Q: What does r2SCAN+rVV10 give for PbAl2S4 in I422?
A: The formation enthalpy is -1.10 eV atom⁻¹.

Task: estimate the HSE06 hybrid DFT result for Cs4NaBiSe in R3m.
Answer: formation enthalpy -0.72 eV atom⁻¹

Task: estimate the r2SCAN meta-GGA result for KSbO2 in C2/c.
Answer: formation enthalpy -1.65 eV atom⁻¹

Task: estimate the r2SCAN meta-GGA result for NbSi in Cmcm.
Answer: formation enthalpy -0.61 eV atom⁻¹

Task: estimate the vdW-DF3-opt2 result for Zr4ONCl4 in P-3m1.
Answer: formation enthalpy -2.02 eV atom⁻¹

Q: What does DFT (PBEsol) give for YPtH3 in Pm-3m?
A: The formation enthalpy is -0.57 eV atom⁻¹.

Q: What does r2SCAN+rVV10 give for LaTe5 in P4/nmm?
A: The formation enthalpy is -0.78 eV atom⁻¹.

Task: estimate the r2SCAN+rVV10 result for ZrBe2 in P6/mmm.
Answer: formation enthalpy -0.18 eV atom⁻¹